Simulation summary

[hybrid DFT (HSE06)] wurtzite GaN (P63mc), Ca on Ga's site next to P on N's site, net spin 0 μB at charge +3 and 1 μB at charge +2, in a metastable form at charge +2 (remark: it has rearranged away from the named sites; one charge is never the lowest (negative U); the same atoms are lower as another defect; a lower electronic state was found; one vibration describes it poorly; such values missed their lab check): HR factor, q = +3, starting at the q = +2 geometry = 37, effective vibrational energy ħΩ of the charge +3 state along the +3/+2 configuration coordinate = 42 meV, HR factor, q = +2, starting at the q = +3 geometry = 54, effective vibrational energy ħΩ of the charge +2 state along the +3/+2 configuration coordinate = 36 meV